Calculated properties

With r2SCAN+rVV10, we obtain for Bi₂NSr₄ in Cmmm an E_f of -1.0 eV per atom.

Calculations on Hf3Cu4Ge2 in P-62m with DFT-r2SCAN yield a CIELAB lightness L* of 76, a CIELAB red-green coordinate a* of 0.00, a color parameter b* of -1 and a C* value in CIELAB color space of 1.

Calculations on In₂La₂Sc in C2/m with DFT-r2SCAN yield a ρλ product along the least favorable axis of 86.8 ×10⁻¹⁶ Ω m² and a transport spin polarization of 11 %.

With DFT-r2SCAN, we obtain for Hf₃NbRh₂ in P4/mmm a real permittivity ε′ at 633 nm of -7.4 and an ε2 at 633 nm of 17.

With DFT-r2SCAN, we obtain for FeRuTe4 in P2/m an electron density-of-states effective mass of 1.8 m_0, an effective density of states for electrons at T = 300 K of 6e+19 per cm³, a ΔE to next CB of 0.01 eV, a hole effective mass of 0.49 m_0, a m*_DOS,h of 0.76 m_0 and a valence band effective density of states Nv at 300 K of 1.7e+19 per cm³.

Calculations on HfCoIn in Cmcm with DFT-r2SCAN yield a logarithmic derivative of the magnetic moment with respect to volume of 2.01 and a bulk modulus (K) of 99.2 GPa.

With DFT-r2SCAN, we obtain for Mg₂N₆Nb₃Sc in C2/m a ρλ product along the least favorable axis of 24.6 ×10⁻¹⁶ Ω m².

With r2SCAN+rVV10, we obtain for Ba6IrP in P-31m a ρλ product along the least favorable axis of 83.6 ×10⁻¹⁶ Ω m² and a transport spin polarization of -18 %.

Calculations on Rh₆Sb₄Y in P-6m2 with DFT-r2SCAN yield an imaginary part of the interband dielectric function at 0.5 eV of 29, an imaginary part of the interband dielectric function at 0.75 eV of 30, an imaginary part of the interband dielectric function at 1 eV of 21, an imaginary part of the interband dielectric function at 1.25 eV of 23, an imaginary part of the interband dielectric function at 1.5 eV of 21 and an imaginary part of the interband dielectric function at 2 eV of 22.

Calculations on Al₂CuLaPd in P4/nmm with DFT-r2SCAN yield an imaginary part of the interband dielectric function at 3 eV of 6.5 and an imaginary part of the interband dielectric function at 5 eV of 7.7.

Calculations on indium monosulfide in R-3m with r2SCAN+rVV10 yield a dE_g/dP of -6.0 meV/GPa, a calculated ∂Eg/∂(ln V) of 0.17 eV, a calculated change in the smallest direct energy gap per unit volumetric strain of 0.17 eV and a bulk modulus (K) of 29.1 GPa.

Calculations on AuCrS2 in R3m with r2SCAN shifted to the HSE06 gap yield a calculated absorption onset energy minus bandgap of 0.50 eV, a lowest photon energy with direct absorption coefficient α_dir ≥ 10 μm⁻¹ of 2.36 eV, a coefficient of direct absorption for 589 nm light of 0.00 per μm and an ideal solar cell efficiency η (thickness L = 0.5 μm, direct absorption) of 12.9 %.

With DFT-r2SCAN, we obtain for S₄Sc₆Zn in Cmcm a reflectance at 450 nm of 38 %, a reflectance at 550 nm of 47 %, a reflectance at 633 nm of 58 % and a reflectance at 650 nm of 58 %.

With DFT-r2SCAN, we obtain for Ag₂CuS₄Si in I-4 a shear elastic modulus of 16.8 GPa, a tensile modulus of 46.9 GPa, a Poisson's ratio of 0.39, a calculated density of 4.49 g/cc, a bulk modulus (K) of 71.0 GPa and an A^U of 0.85.

With DFT-r2SCAN, we obtain for GaPt₆Zn in P4/mmm a ρλ product along the least favorable axis of 8.84 ×10⁻¹⁶ Ω m².

Calculations on Co₂InTi₃ in P4/mmm with DFT-r2SCAN yield a shortest Ti–Co distance of 2.55 Å and a nearest-neighbour spacing d(In–In) of 2.94 Å.